1. hexagonal gallium mononitride, defect pair of Mn at the Ga position and F at an interstitial site, charge +1, spin 1, about Cs symmetry, nucleus: Ga with 4 N at 1.93 to 2.02 Å, 3.23 Å from the atom with the most spin: DFT-HSE06 (remark: may be spin-contaminated; the isotropic part lacks core polarization) Fermi contact term for ⁶⁹Ga 30.7 MHz, anisotropic part (A∥ − a_iso)/2 of the ⁶⁹Ga hyperfine interaction 2.02 MHz